[r2SCAN+rVV10] amorphous HfO2-Ta2O5-BaO (18.3 mol% Ta2O5 and 9.5 mol% BaO, balance HfO2) (remark: a learned potential made the glass): mean Born charge (Ba) = 2.93 e, mean Born charge (Hf) = 5.00 e, mean Born charge (O) = -2.43 e, mean Born charge (Ta) = 5.66 e
[r2SCAN+rVV10] amorphous Al2O3-doped SnO2 (19.8 mol% Al2O3) (remark: a learned potential made the glass): mean Born charge (Al) = 2.99 e, mean Born charge (O) = -2.03 e, mean Born charge (Sn) = 4.08 e
[r2SCAN+rVV10] amorphous Ge38In10Se52 (remark: a learned potential made the glass): mean Born charge (Ge) = 2.17 e, mean Born charge (In) = 3.02 e, mean Born charge (Se) = -2.16 e
[r2SCAN+rVV10] amorphous Hf0.82Lu0.18O1.91 (remark: a learned potential made the glass): mean Born charge (Hf) = 4.96 e, mean Born charge (Lu) = 3.81 e, mean Born charge (O) = -2.48 e
[r2SCAN+rVV10] amorphous (TeO2)0.8(WO3)0.2 (remark: a learned potential made the glass): mean Born charge (O) = -2.21 e, mean Born charge (Te) = 4.62 e, mean Born charge (W) = 5.81 e
[r2SCAN+rVV10] amorphous Al0.61Mg0.23Sr0.16OxNy (N/(N+O) = 0.47) (remark: a learned potential made the glass): mean Born charge (Al) = 2.44 e, mean Born charge (Mg) = 1.94 e, mean Born charge (N) = -2.37 e, mean Born charge (O) = -2.07 e, mean Born charge (Sr) = 2.46 e
[r2SCAN+rVV10] amorphous C38H31Si31 at 2.325 g/cm³ (remark: a learned potential made the glass): mean Born charge (C) = -1.97 e, mean Born charge (H) = -0.11 e, mean Born charge (Si) = 2.50 e
[r2SCAN+rVV10] amorphous Hf53Al39Ti8 oxide (remark: a learned potential made the glass): mean Born charge (Al) = 3.04 e, mean Born charge (Hf) = 4.86 e, mean Born charge (O) = -2.28 e, mean Born charge (Ti) = 4.49 e
[r2SCAN+rVV10] amorphous As44In18S38 (remark: a learned potential made the glass): mean Born charge (As) = 0.46 e, mean Born charge (In) = 3.39 e, mean Born charge (S) = -2.15 e
[r2SCAN+rVV10] amorphous Si33Te67 (remark: a learned potential made the glass): mean Born charge (Si) = 1.69 e, mean Born charge (Te) = -0.83 e
[r2SCAN+rVV10] amorphous In0.8Zr0.12Hf0.08O1.6 (remark: a learned potential made the glass): mean Born charge (Hf) = 4.92 e, mean Born charge (In) = 3.31 e, mean Born charge (O) = -2.27 e, mean Born charge (Zr) = 4.96 e
[r2SCAN+rVV10] amorphous SiO2-B2O3-P2O5 (24.8 mol% B2O3 and 21.2 mol% P2O5, balance SiO2) (remark: a learned potential made the glass): mean Born charge (B) = 2.41 e, mean Born charge (O) = -1.55 e, mean Born charge (P) = 3.49 e, mean Born charge (Si) = 3.34 e
[r2SCAN+rVV10] amorphous Ag15Ge15Sb20Se50 (remark: a learned potential made the glass): mean Born charge (Ag) = 1.13 e, mean Born charge (Ge) = 2.32 e, mean Born charge (Sb) = 2.72 e, mean Born charge (Se) = -2.12 e
[r2SCAN+rVV10] amorphous Al66Hf24Y10 oxide (remark: a learned potential made the glass): mean Born charge (Al) = 2.82 e, mean Born charge (Hf) = 4.56 e, mean Born charge (O) = -2.05 e, mean Born charge (Y) = 3.70 e
[r2SCAN+rVV10] amorphous Ge45As6Se49 (remark: a learned potential made the glass): mean Born charge (As) = -0.28 e, mean Born charge (Ge) = 2.02 e, mean Born charge (Se) = -1.80 e
[r2SCAN+rVV10] amorphous ZrO2-TiO2-Al2O3 (25.7 mol% TiO2 and 11.7 mol% Al2O3, balance ZrO2) (remark: a learned potential made the glass): mean Born charge (Al) = 3.12 e, mean Born charge (O) = -2.44 e, mean Born charge (Ti) = 4.74 e, mean Born charge (Zr) = 5.17 e